Calculated properties

r²SCAN run on cerium-doped ZrO2, monoclinic P21/c polymorph, 6.25% cation-site doping, -3% biaxial strain relative to the polar phase's (001) plane, lowest-energy orientation for this phase, one Zr30Ce2O64 SQS cell (remark: not checked against measurements; the monoclinic phase is strongly distorted) finished: mean static permittivity (at fixed strain) = 21.3, static permittivity normal to the film (at fixed strain, with its long axis along the film's normal and its twofold axis in the film's plane) = 18.6, mean optical permittivity = 4.97, lowest principal static permittivity (at fixed strain) = 18.0, middle principal static permittivity (at fixed strain) = 20.3, highest principal static permittivity (at fixed strain) = 25.6
HSE06 run on polar orthorhombic ZrO2 whose cation sites are 6.25% Al and 6.25% Ga, with 3.12% of the O sites vacant to compensate, fully relaxed, single Zr28Al2Ga2O62 SQS (remark: the polar phase is strongly distorted) finished: mean static permittivity (at fixed strain) = 26.8, static permittivity along the long axis a (at fixed strain) = 20.3, static permittivity along b (at fixed strain) = 28.2, static permittivity along the polar axis c (at fixed strain) = 31.9
PBEsol run on tetragonal (P42/nmc) HfO2 with Be on 3.12% of the cation sites and compensating vacancies on 1.56% of the O sites, stress-free, one quasi-random Hf31BeO63 cell (remark: the same calculation in r2SCAN+rVV10 missed its lab check; the tetragonal cell is distorted, and is tetragonal only on average; the cell is held, and may deform if free) finished: mean static permittivity (at fixed strain) = 39.3, lowest principal static permittivity (at fixed strain) = 20.1, middle principal static permittivity (at fixed strain) = 40.4, highest principal static permittivity (at fixed strain) = 57.3
LDA run on undoped tetragonal Hf0.25Zr0.75O2 (P42/nmc) with charge-uncompensated vacancies on 1.56% of O sites, fully relaxed, single Zr24Hf8O63 SQS (remark: the same calculation in r2SCAN+rVV10 missed its lab check) finished: mean static permittivity (at fixed strain) = 44.2, lowest principal static permittivity (at fixed strain) = 19.8, middle principal static permittivity (at fixed strain) = 54.4, highest principal static permittivity (at fixed strain) = 58.6
r²SCAN run on monoclinic P21/c Hf0.5Zr0.5O2 co-doped with In (3.12%) and Ta (3.12%) on the cation sublattice, fully relaxed, single Hf15Zr15InTaO64 SQS finished: mean static permittivity (at fixed strain) = 19.0, lowest principal static permittivity (at fixed strain) = 15.7, middle principal static permittivity (at fixed strain) = 19.8, highest principal static permittivity (at fixed strain) = 21.6
r2SCAN+rVV10 with PBEsol's Born charges and ε∞ run on TiO2 anatase, (001) film strained 50% of the way to the lattice of SrVO3, space group I41/amd, the ideal anatase cell's axes a ≤ b, single domain at 0 K and fixed strain (remark: this method missed its lab check) finished: mean static permittivity = 53.5, static permittivity normal to the film = 27.5, static permittivity along a = 66.5, static permittivity along b = 66.5, static permittivity along c = 27.5
r²SCAN run on Zn-substituted m-phase Hf0.5Zr0.5O2 (P21/c) with a Zn cation fraction of 3.12% and a compensating O-vacancy fraction of 1.56%, fully relaxed, single Zr16Hf15ZnO63 SQS finished: mean static permittivity (at fixed strain) = 18.7, lowest principal static permittivity (at fixed strain) = 15.7, middle principal static permittivity (at fixed strain) = 19.6, highest principal static permittivity (at fixed strain) = 20.9
r2SCAN+rVV10 run on Al-doped t-Hf0.5Zr0.5O2 (P42/nmc) with 6.25% cation substitution, 1.56% charge-compensating and 1.56% uncompensated O vacancies per O site, fully relaxed, single Hf15Zr15Al2O62 SQS (remark: this method missed its lab check; the cell is held, and may deform if free; linear only in small fields; functionals disagree widely) finished: mean static permittivity (at fixed strain) = 65.5, lowest principal static permittivity (at fixed strain) = 18.9, middle principal static permittivity (at fixed strain) = 72.7, highest principal static permittivity (at fixed strain) = 104.9
LDA run on (Al, F) co-doped rutile TiO2 with 1 Al replacing Ti and 1 F replacing O in 16 formula units, lowest-energy configuration found, relaxed at zero stress, space group Cm, ideal rutile axes a ≤ b, single domain, clamped, 0 K (remark: the same calculation in r2SCAN+rVV10 missed its lab check; the cell is polar, so this may be a frozen ferroelectric's response; undoped rutile TiO2 comes out much too soft) finished: mean static permittivity = 159, static permittivity along a = 116, static permittivity along b = 116, static permittivity along c = 245
r2SCAN+rVV10 run on Zn-substituted m-phase ZrO2 (P21/c) with a Zn cation fraction of 3.12% and a compensating O-vacancy fraction of 1.56%, -2% biaxial strain relative to the polar phase's (001) plane, lowest-energy orientation for this phase, one Zr31ZnO63 SQS cell (remark: not checked against measurements) finished: mean static permittivity (at fixed strain) = 18.7, static permittivity normal to the film (at fixed strain, with its long axis along the film's normal and its twofold axis in the film's plane) = 16.1, mean optical permittivity = 4.87, lowest principal static permittivity (at fixed strain) = 15.8, middle principal static permittivity (at fixed strain) = 19.6, highest principal static permittivity (at fixed strain) = 20.6
r²SCAN run on tetragonal (P42/nmc) ZrO2 with La on 12.5% of the cation sites, Si on 6.25% of the cation sites and compensating vacancies on 3.12% of the O sites, stress-free, one quasi-random Zr26La4Si2O62 cell (remark: the same calculation in r2SCAN+rVV10 missed its lab check; the tetragonal cell is distorted, and is tetragonal only on average) finished: mean static permittivity (at fixed strain) = 28.7, lowest principal static permittivity (at fixed strain) = 26.4, middle principal static permittivity (at fixed strain) = 28.9, highest principal static permittivity (at fixed strain) = 31.0
LDA run on polar orthorhombic (Pca21) ZrO2 with Ba on 6.25% of the cation sites and compensating vacancies on 3.12% of the O sites, (111) film at -2% biaxial strain, one quasi-random Zr30Ba2O62 cell (remark: not checked against measurements) finished: mean static permittivity (at fixed strain) = 24.5, static permittivity normal to the film (at fixed strain) = 27.1, mean optical permittivity = 5.44, static permittivity along the long axis a (at fixed strain) = 21.1, static permittivity along b (at fixed strain) = 23.7, static permittivity along the polar axis c (at fixed strain) = 28.8
HSE06 run on polar orthorhombic HfO2 whose cation sites are 3.12% La and 3.12% Gd, with 1.56% of the O sites vacant to compensate, fully relaxed, single Hf30LaGdO63 SQS finished: mean static permittivity (at fixed strain) = 21.5, static permittivity along the long axis a (at fixed strain) = 19.2, static permittivity along b (at fixed strain) = 22.5, static permittivity along the polar axis c (at fixed strain) = 22.7
LDA run on cerium-doped HfO2, monoclinic P21/c polymorph, 6.25% cation-site doping, -2% biaxial strain relative to the polar phase's (001) plane, lowest-energy orientation for this phase, one Hf30Ce2O64 SQS cell (remark: not checked against measurements) finished: mean static permittivity (at fixed strain) = 17.6, static permittivity normal to the film (at fixed strain, with its long axis along the film's normal and its twofold axis in the film's plane) = 15.2, mean optical permittivity = 5.18, lowest principal static permittivity (at fixed strain) = 14.9, middle principal static permittivity (at fixed strain) = 18.2, highest principal static permittivity (at fixed strain) = 19.6
HSE06 run on polar orthorhombic (Pca21) HfO2 with La on 12.5% of the cation sites, Ce on 6.25% of the cation sites and compensating vacancies on 3.12% of the O sites, stress-free, one quasi-random Hf26La4Ce2O62 cell (remark: the polar phase is strongly distorted) finished: mean static permittivity (at fixed strain) = 25.5, static permittivity along the long axis a (at fixed strain) = 22.0, static permittivity along b (at fixed strain) = 26.1, static permittivity along the polar axis c (at fixed strain) = 28.3
PBEsol run on TiO2 (anatase, 8 f.u.) with Ga on 2 of the Ti sites and 2 H in interstitial positions, energetically most favorable arrangement found, stress-free cell (P21), referred to ideal anatase axes with a ≤ b, mechanically clamped single-domain response at 0 K (remark: the same calculation in r2SCAN+rVV10 missed its lab check) finished: mean static permittivity = 36.6, static permittivity along a = 45.5, static permittivity along b = 45.5, static permittivity along c = 18.8
LDA run on perovskite-phase SrTiO3 with La occupying 3 of the Sr sites and Al occupying 3 of the Ti sites in 8 formula units, constant-strain, single-domain values at 0 K for one stress-free quasirandom P1 structure, pseudocubic axes ordered a ≤ b ≤ c (remark: the same calculation in r2SCAN+rVV10 missed its lab check; a very soft mode makes the permittivity uncertain along one axis; omits the quantum motion that keeps real SrTiO3 non-polar) finished: mean static permittivity = 69.3, static permittivity along a = 70.7, static permittivity along b = 97.3, static permittivity along c = 39.8
PBEsol run on P42/nmc ZrO2 containing 6.25 cation% La, 6.25 cation% Gd and compensating vacancies on 3.12% of O sites, fully relaxed, single Zr28La2Gd2O62 SQS (remark: the same calculation in r2SCAN+rVV10 missed its lab check) finished: mean static permittivity (at fixed strain) = 37.2, lowest principal static permittivity (at fixed strain) = 26.4, middle principal static permittivity (at fixed strain) = 36.8, highest principal static permittivity (at fixed strain) = 48.5
r²SCAN run on vacancy-compensated Mn-doped Pca2₁ ZrO2, Mn on 9.38% of cation sites and vacancies on 4.69% of O sites, fully relaxed, single Zr29Mn3O61 SQS (remark: a more distorted form of the stress-free polar phase is lower) finished: mean static permittivity (at fixed strain) = 27.2, static permittivity along the long axis a (at fixed strain) = 22.2, static permittivity along b (at fixed strain) = 26.6, static permittivity along the polar axis c (at fixed strain) = 32.7
PBEsol run on polar orthorhombic (Pca21) ZrO2 with Sc on 12.5% of the cation sites and Ta on 12.5% of the cation sites, fully relaxed, single Zr24Sc4Ta4O64 SQS finished: mean static permittivity (at fixed strain) = 26.8, static permittivity along the long axis a (at fixed strain) = 23.2, static permittivity along b (at fixed strain) = 29.4, static permittivity along the polar axis c (at fixed strain) = 27.6
r²SCAN run on polar orthorhombic (Pca21) HfO2 with Gd on 6.25% of the cation sites and compensating vacancies on 1.56% of the O sites, stress-free, one quasi-random Hf30Gd2O63 cell finished: mean static permittivity (at fixed strain) = 21.9, static permittivity along the long axis a (at fixed strain) = 19.3, static permittivity along b (at fixed strain) = 23.4, static permittivity along the polar axis c (at fixed strain) = 23.1
r²SCAN run on monoclinic (P21/c) ZrO2 with Co on 6.25% of the cation sites and compensating vacancies on 3.12% of the O sites, stress-free, one quasi-random Zr30Co2O62 cell finished: mean static permittivity (at fixed strain) = 19.6, lowest principal static permittivity (at fixed strain) = 16.5, middle principal static permittivity (at fixed strain) = 20.6, highest principal static permittivity (at fixed strain) = 21.6
LDA run on tetragonal (P42/nmc) phase of Hf0.5Zr0.5O2 with cation-site Al on 3.12% of cation sites and anion-site F on 1.56% of anion sites, fully relaxed, single Zr16Hf15AlO63F SQS (remark: the same calculation in r2SCAN+rVV10 missed its lab check; functionals disagree widely) finished: mean static permittivity (at fixed strain) = 41.8, lowest principal static permittivity (at fixed strain) = 20.3, middle principal static permittivity (at fixed strain) = 50.6, highest principal static permittivity (at fixed strain) = 54.4
HSE06 run on monoclinic P21/c HfO2 co-doped with Ga (12.5%) and Nb (12.5%) on the cation sublattice, fully relaxed, single Hf24Ga4Nb4O64 SQS finished: mean static permittivity (at fixed strain) = 19.4, lowest principal static permittivity (at fixed strain) = 16.2, middle principal static permittivity (at fixed strain) = 20.0, highest principal static permittivity (at fixed strain) = 21.9
LDA run on tetragonal P42/nmc Hf0.5Zr0.5O2 with Ce substituting 3.12% of the cations, fully relaxed, single Zr16Hf15CeO64 SQS (remark: the same calculation in r2SCAN+rVV10 missed its lab check; functionals disagree widely) finished: mean static permittivity (at fixed strain) = 45.1, lowest principal static permittivity (at fixed strain) = 20.0, middle principal static permittivity (at fixed strain) = 56.2, highest principal static permittivity (at fixed strain) = 59.2
PBEsol run on tetragonal (P42/nmc) Hf0.5Zr0.5O2 with Ti on 6.25% of the cation sites, clamped to the polar phase's (001) plane at -1% biaxial strain, in its own lowest orientation, one quasi-random Hf15Zr15Ti2O64 cell (remark: the same calculation in r2SCAN+rVV10 missed its lab check; the tetragonal cell is distorted, and is tetragonal only on average; functionals disagree widely) finished: mean static permittivity (at fixed strain) = 30.8, static permittivity normal to the film (at fixed strain, with its fourfold axis in the film's plane) = 36.3, lowest principal static permittivity (at fixed strain) = 21.2, middle principal static permittivity (at fixed strain) = 33.6, highest principal static permittivity (at fixed strain) = 37.7
r2SCAN+rVV10 run on baddeleyite-type (P21/c) Hf0.5Zr0.5O2 with 12.5% Nb substitution and 3.12% charge-compensating vacancies, both as a share of cation sites, fully relaxed, single Zr14Hf13Nb4O64 SQS finished: mean static permittivity (at fixed strain) = 19.7, lowest principal static permittivity (at fixed strain) = 16.2, middle principal static permittivity (at fixed strain) = 20.7, highest principal static permittivity (at fixed strain) = 22.2
LDA run on rutile-phase TiO2 containing 2 Lu in place of Ti and 1 vacant O site per 12 formula units, lowest arrangement found, stress-free, space group Pm, the ideal rutile cell's axes a ≤ b, single domain at 0 K and fixed strain (remark: the same calculation in r2SCAN+rVV10 missed its lab check; the rutile cell can't hold a distortion that may lower it; the cell is polar, so this may be a frozen ferroelectric's response; undoped rutile TiO2 comes out much too soft) finished: mean static permittivity = 54.4, static permittivity along a = 48.4, static permittivity along b = 48.4, static permittivity along c = 66.5
PBEsol run on charge-compensated V-doped polar orthorhombic HfO2 (Pca2_1) with V on 12.5% and vacancies on 3.12% of the cation sites, fully relaxed, single Hf27V4O64 SQS finished: mean static permittivity (at fixed strain) = 27.0, static permittivity along the long axis a (at fixed strain) = 23.0, static permittivity along b (at fixed strain) = 28.3, static permittivity along the polar axis c (at fixed strain) = 29.8
r2SCAN+rVV10 run on Ba-substituted m-phase Hf0.5Zr0.5O2 (P21/c) with a Ba cation fraction of 3.12% and a compensating O-vacancy fraction of 1.56%, +2% biaxial strain relative to the polar phase's (111) plane, lowest-energy orientation for this phase, one Zr16Hf15BaO63 SQS cell (remark: not checked against measurements) finished: mean static permittivity (at fixed strain) = 19.9, static permittivity normal to the film (at fixed strain, with its long axis at about 55° to the film's normal, its twofold axis at about 55° to the film's normal and the normal within its obtuse angle) = 21.1, mean optical permittivity = 4.86, lowest principal static permittivity (at fixed strain) = 16.9, middle principal static permittivity (at fixed strain) = 21.2, highest principal static permittivity (at fixed strain) = 21.7
LDA run on tetragonal (P42/nmc) Hf0.5Zr0.5O2 with Ge on 25% of the cation sites, stress-free, one quasi-random Hf12Zr12Ge8O64 cell (remark: the same calculation in r2SCAN+rVV10 missed its lab check; the tetragonal cell is distorted, and is tetragonal only on average; the cell is held, and may deform if free; the atoms moved further after the cell was relaxed, which leaves some stress) finished: mean static permittivity (at fixed strain) = 30.7, lowest principal static permittivity (at fixed strain) = 18.0, middle principal static permittivity (at fixed strain) = 32.3, highest principal static permittivity (at fixed strain) = 41.7
LDA run on vacancy-compensated Sc-doped Pca2₁ ZrO2, Sc on 6.25% of cation sites and vacancies on 1.56% of O sites, (111) film, +3% biaxial strain, one Zr30Sc2O63 SQS (remark: not checked against measurements) finished: mean static permittivity (at fixed strain) = 35.9, static permittivity normal to the film (at fixed strain) = 40.4, mean optical permittivity = 5.42, static permittivity along the long axis a (at fixed strain) = 22.7, static permittivity along b (at fixed strain) = 35.2, static permittivity along the polar axis c (at fixed strain) = 49.8